compound  space group  system  theory  remark  result
PtSn4  #125  (001) surface plane, film 11.2 angstroms in thickness  BEEF-vdW  doubtful  density of states within about 0.2 eV of the Fermi energy 0.405 states/eV per atom
wurtzite-derived Mg2SbN3  -  (110) surface plane, film 10.2 angstroms in thickness  r²SCAN  -  E_vac − E_CBM 4.12 eV
ordered InP0.125As0.75Sb0.125  #42  neutral antisite P on the In sublattice (next to 4 As), 32 atoms per supercell  r²SCAN  -  mean outward displacement of first-shell atoms from the defect site -0.103 Å; greatest distance moved by any host atom 0.105 Å
Sr2CaIn2As4  #12  -  GGA-PBEsol  -  mean atomic volume 26.4 A^3/atom
FePt4  #87  (110) surface plane, film 13.0 angstroms in thickness  GGA-PBEsol  -  magnetic moment 0.80 Bohr magnetons per atom
Bi2Te  #164  Mn substitutional on Bi (site 2 of 3), 1 out of 24  MACE-MPA-0+D3(BJ) (machine-learned potential)  -  substitutional energy 0.29 eV
Ta5Fe  #123  (110) surface plane, film 9.0 angstroms in thickness  vdW-DF-cx  -  magnetic moment 0.07 Bohr magnetons per atom
CuAl7  #1  neutral vacant Al site (next to 8 Al and 4 Cu), supercell size: 32 atoms, chemical potential limit: Al-rich  PET-MAD-S 1.6 (machine-learned potential)  -  energy of formation 0.72 eV